## triclinic Ge4Se3S (P-1, triclinic)
r²SCAN+rVV10 results
E_f: -0.2 eV per atom

## Ca3Al3NbSi2O14 (P321)
DFT-r2SCAN results
computed Eg: 4.5 eV

## orthorhombic AsO2 (Pnma, orthorhombic)
r²SCAN+D4 results
calculated density: 4.38 g/cc
formation energy with respect to competing phases: -6 meV per atom

## Si2H2S3 (P-421c), (211) surface
r²SCAN+rVV10 results
E_surf: 0.2 J m-2

## Mg2CdTe3 (Cc)
G0W0@r²SCAN (with r²SCAN's spin-orbit coupling added) results
computed G0W0+SOC direct band gap: 3.02 eV
computed Eg,dir − Eg (G0W0+SOC): 0.00 eV

## cubic ZrPd3 (Pm-3m, cubic)
DFT-r2SCAN results
calculated density: 10.66 g/cc
formation energy with respect to competing phases: 27 meV per atom
cohesive energy per atom: 5.32 eV per atom
total DOS at the Fermi energy: 0.25 per eV per atom

## tetragonal NdCuOTe (P4/nmm, tetragonal)
DFT-HSE06 results
remark: 4f moments left out
magnetization M: 0.0 μB per atom

## orthorhombic HfMoSi(210) surface (Pnma, orthorhombic)
the study of adsorption in BEEF-vdW (on RPBE's structures) results
BEEF-vdW ensemble standard deviation of the CO adsorption energy: 0.14 eV